DFT results

r²SCAN+rVV10 run on HfSiAlOxNy glass (Hf:Si:Al = 40:34:26, O:N = 50:50) (remark: a learned potential made the glass) finished: Cahill–Pohl κ_min at room temperature = 1.1 W/(m K), Cahill-Pohl minimum thermal conductivity at high temperature = 1.3 W/(m K), longitudinal acoustic velocity = 5.94 km/s, shear-wave velocity VS = 3.22 km/s
r²SCAN+rVV10 run on Ti₀.₈₅Bi₀.₀₈Si₀.₀₇O₁.₉₆ glass (remark: a learned potential made the glass) finished: Cahill–Pohl κ_min at room temperature = 1.1 W/(m K), Cahill-Pohl minimum thermal conductivity at high temperature = 1.3 W/(m K), longitudinal acoustic velocity = 5.98 km/s, shear-wave velocity VS = 3.14 km/s
r²SCAN+rVV10 run on Ti₀.₄₄La₀.₂₂Si₀.₂Hf₀.₁₄O₁.₈₉ glass (remark: a learned potential made the glass; this method failed its lab check; its conductivities tend to be low) finished: Allen–Feldman (AF) thermal conductivity at room temperature = 0.768 W/(m K), thermal diffusivity at room temperature = 0.334 mm²/s
r²SCAN+rVV10 run on ZrYOxNy glass (Zr:Y = 64:36, O:N = 50:50) (remark: a learned potential made the glass; this method failed its lab check; its conductivities tend to be low) finished: Allen-Feldman thermal conductivity at 100 K = 0.487 W/(m K), Allen-Feldman thermal conductivity at 150 K = 0.665 W/(m K), Allen-Feldman thermal conductivity at 200 K = 0.787 W/(m K), Allen-Feldman thermal conductivity at 250 K = 0.870 W/(m K), Allen-Feldman thermal conductivity at 400 K = 0.997 W/(m K), Allen-Feldman thermal conductivity at 500 K = 1.03 W/(m K)